zinc-blende SiGe, Si vacancy, an ordered alloy, charge -2, spin 1, about C3v symmetry, nucleus: Ge with 3 Si at 2.41 to 2.44 Å, with the most spin, mean of 3 alike | HSE06 (remark: the ground state is unsure; the isotropic part lacks core polarization) | germanium-73 hyperfine tensor eigenvalue closest to zero: -105 MHz | intermediate-magnitude principal value of the ⁷³Ge hyperfine tensor: -105 MHz | germanium-73 hyperfine interaction along the principal axis of strongest coupling: -124 MHz